First-principles data

[PBEsol] rhombohedral Sb [R-3m], (11-20) surface, 4.3 Å film: γ_surf = 0.4 J/m2
[rev-vdW-DF2] copper tin arsenide CuSnAs2 [I-42d, tetragonal], (1 1 0) surface plane, film 8.2 angstroms in thickness (remark: doubtful: it includes the strain energy of another functional's geometry): γ_surf = 0.7 J/m2
[PET-MAD-S 1.6 (machine-learned potential)] titanium molybdenum aluminum carbide TiMoAlC [P-3m1, trigonal], (11-20) surface plane, film 7.6 angstroms in thickness: γ_surf = 2.6 J/m2
[PBEsol] palladium platinum cobalt oxide Pd2PtCo3O6 [C2/m, monoclinic], (1 0 0) surface plane, film 4.9 angstroms in thickness: γ_surf = 1.8 J/m2
[PBEsol] rutile GeO2, (1 0 0) surface plane, film 11.1 angstroms in thickness: γ_surf = 1.1 J/m2
[PBEsol+D3(BJ)] InGa2P2As [Imm2, orthorhombic], (0 1 0) surface plane, film 6.0 angstroms in thickness (remark: doubtful: it includes the strain energy of another functional's geometry): γ_surf = 1.0 J/m2
[PBEsol] vanadium sulfide VS2 [P4_2/mnm, tetragonal], (1 0 0) surface plane, film 8.5 angstroms in thickness: γ_surf = 0.6 J/m2
[PBEsol] NiAs-type TiS, (10-10) surface plane, film 5.6 angstroms in thickness: γ_surf = 1.2 J/m2